According to HSE06 on r2SCAN+rVV10 geometries, non-polar orthorhombic (Pbcn) HfO2 with Ce on 12.5% of the cation sites, with the dopants filling adjacent cation planes in turn, normal to the polar phase's b axis (stress-free, Hf28Ce4O64 cell) (remark: not checked against measurements) has a calculated band-gap energy (counting any defect levels) of 3.92 eV. According to HSE06 hybrid DFT, dysprosium-doped tetragonal ZrO2 (space group P42/nmc) with Dy on 12.5% of its cation sites and compensating vacancies on 3.12% of its O sites (relaxed lattice parameters and positions (zero stress), one Zr28Dy4O62 SQS, no configurational averaging) (remark: not checked against measurements; the tetragonal cell is distorted, and is tetragonal only on average; 4f levels left out) has a calculated band-gap energy (counting any defect levels) of 5.58 eV. At the HSE06 on r2SCAN+rVV10 geometries level, polar orthorhombic Hf0.5Zr0.5O2 (space group 29) with a cation-site Ti fraction of 6.25% (film orientation (111), biaxial strain -2%, one Hf15Zr15Ti2O64 SQS, switching path: uniform, polar ↔ spacer layer swap) shows a calculated band-gap energy (at the transition state) of 4.75 eV. At the HSE06 on r2SCAN+rVV10 geometries level, In/Ta co-substituted Pca2₁ Hf0.5Zr0.5O2 (In on 6.25% of cation sites, Ta on 6.25% of cation sites) (zero external stress, single Hf14Zr14In2Ta2O64 SQS cell, lowest-lying free (unconstrained) switching path found, 32-f.u. cell) shows a calculated band-gap energy (at the transition state) of 5.30 eV. According to HSE06 hybrid DFT, Nb,N-codoped t-Hf0.5Zr0.5O2 (P42/nmc) with 6.25% Nb on the cation sublattice and 3.12% N on the anion sublattice (relaxed lattice parameters and positions (zero stress), one Hf15Zr15Nb2O62N2 SQS, no configurational averaging) (remark: not checked against measurements) has a calculated band-gap energy (counting any defect levels) of 4.93 eV. At the DFT (PBEsol) level, wurtzite-structure AlN with 25% of its cation sites occupied by Lu (relaxed lattice parameters and positions (zero stress), one Al36Lu12N48 SQS, no configurational averaging) (remark: the same calculation in HSE06 missed its lab check) shows a calculated band-gap energy (counting any defect levels) of 3.17 eV. At the HSE06 hybrid DFT level, HfO2:Pr (6.25 cat%) in the monoclinic P21/c phase with compensating V_O on 1.56% of sites (relaxed lattice parameters and positions (zero stress), one Hf30Pr2O63 SQS, no configurational averaging) (remark: not checked against measurements; 4f levels left out) shows a calculated band-gap energy (counting any defect levels) of 5.11 eV. At the G0W0@PBEsol on r2SCAN+rVV10 geometries level, rutile-type TiO2 (P42/mnm film, (001) orientation, in-plane lattice interpolated 50% from unstrained toward RuO2) (remark: not checked against measurements) shows a calculated band-gap energy of 3.59 eV.